DFT results

Crystal; Symmetry; Method; Result
BaCaMgSe3 (barium calcium magnesium selenide); #63; r2SCAN+rVV10; calculated least direct gap 2.47 eV
PbFeCl5 (lead iron chloride); #15; r2SCAN+U+rVV10; distance to the next valence band of its spin 0.82 eV
C14H18Cl2N2Pd; #2; r2SCAN+rVV10; "elastic constant (C45) -1.9 GPa; elastic constant (C46) 0.1 GPa; elastic constant (C56) 0.7 GPa"
KAl5S8 (potassium aluminum sulfide); #12; r²SCAN; r2SCAN gap without the coupling 2.76 eV
CrTi3S6 (chromium titanium sulfide); #163; r2SCAN + spin-orbit coupling; "magnetic anisotropy constant -0.099 MJ/m³; magnetic anisotropy energy -0.11 meV per magnetic atom"
Cr2FeIrN (chromium iron iridium nitride); #25; r²SCAN; "elastic constant (C44) 101 GPa; elastic constant (C55) 85.3 GPa; elastic constant (C66) 113 GPa"
W2CrSe2S4; #160; r2SCAN+rVV10; sizes of spin moments (with spin-orbit coupling, Cr) 2.04 μB
RhPdPt6; P4/mmm; r²SCAN; "mean spins with what they induce (Rh) 1.19 μB; mean spins with what they induce (Pd) 0.30 μB"
CaTi4Rh5 intermetallic; #123; r²SCAN; bulk modulus 145 GPa
Ca2Ir2Al; C2/c; r²SCAN; "interband ε2 (3 eV) 13; interband ε2 (5 eV) 5.4"
La5Sn3; I4/mcm; r²SCAN; "magnetisation 0.14 T; spin polarisation at Fermi level 47 %"
Sr2Ni3CuGe2 (strontium nickel copper germanide); #156; r²SCAN; "electrons per atom (filled shells, Ni 3d) 9.0; band centre from the Fermi level (filled shells, Ni 3d) -1.81 eV; electrons per atom (filled shells, Cu 3d) 9.8; band centre from the Fermi level (filled shells, Cu 3d) -3.46 eV; electrons per atom (filled shells, Ge 4s) 1.5; band centre from the Fermi level (filled shells, Ge 4s) -9.35 eV"
VNiP (vanadium nickel phosphide); #189; r²SCAN; bulk modulus 179 GPa
SrSiF6 (strontium hexafluorosilicate); #166; r²SCAN; "field gradient Vzz (Sr) 0.61 ×10²¹ V/m²; field gradient's asymmetry (Sr) 0.00; quadrupole coupling size (Sr) 4.46 MHz; highest NQR line (Sr) 0.744 MHz; field gradient Vzz (Si) -0.27 ×10²¹ V/m²; field gradient's asymmetry (Si) 0.00"
NaLiTlSb (sodium lithium thallium antimonide); #216; r²SCAN; "electron density of states mass 0.47 m_e; effective density of conduction states at 300 K 8e+18 per cm³; distance to the next conduction band 0.38 eV; hole mass 0.20 m_e; hole density of states mass 0.67 m_e; effective density of valence states at 300 K 1.4e+19 per cm³"
CaGeO3; P-1; r²SCAN; "electron mass (at 19° from [1−10]) 0.43 m_e; electron mass (at 13° from [111]) 0.47 m_e; electron mass (at 2° from [10−1]) 0.48 m_e"